Task: estimate the DFT-r2SCAN result for Rb2SnAs2 (Ibam).
Answer: formation energy -0.55 eV/atom

Q: What does DFT-r2SCAN give for Cs2PdClF3 (Amm2, #38)?
A: The formation energy is -2.20 eV/atom.

Measurements on CrN (Fm-3m) find a formation enthalpy of -123 kJ/mol (298 K).
Q: What does DFT-r2SCAN give for CrN (Imm2, #44)?
A: The formation energy is -0.60 eV/atom.

Experimentally, PtSn (P63/mmc) has a formation enthalpy of -117 kJ/mol (NiAs type, 298 K).
Task: estimate the DFT-r2SCAN result for NiAs-type PtSn.
Answer: formation energy -0.61 eV/atom

Q: What does DFT-PBE give for Cu5BrCl4 (I-4)?
A: The formation energy is -0.37 eV/atom.

Task: estimate the r²SCAN+U+rVV10 result for YMn3O6 (C2/m, #12).
Answer: formation energy -2.44 eV/atom

Q: What does r²SCAN+U give for SrCoO2 (P3121)?
A: The formation energy is -2.12 eV/atom.

Q: What does DFT-r2SCAN give for AuInTe2 (I-42d, #122)?
A: The formation energy is -0.29 eV/atom.

Q: What does DFT-r2SCAN give for SrHgF3 (P-3m1, #164)?
A: The formation energy is -3.05 eV/atom.

Q: What does DFT-r2SCAN give for LiFe2Pd6Ge4 (P6/mmm)?
A: The formation energy is -0.15 eV/atom.

Task: estimate the r²SCAN+U result for Y4NiMn3O12 (P-1, #2).
Answer: formation energy -2.95 eV/atom

Q: What does DFT-PBE give for TaOs3 (P63/mmc, #194)?
A: The formation energy is -0.14 eV/atom.

Q: What does r²SCAN+rVV10 give for Na2AuBi (Cmcm, #63)?
A: The formation energy is -0.41 eV/atom.

Q: What does DFT-r2SCAN give for PdTl2 (I4/mcm)?
A: The formation energy is -0.17 eV/atom.

Task: estimate the DFT-PBE result for K2FeCl6 (Fm-3m, #225).
Answer: formation energy -1.26 eV/atom

Q: What does r²SCAN+rVV10 give for CsTlP2S6 (C2)?
A: The formation energy is -0.62 eV/atom.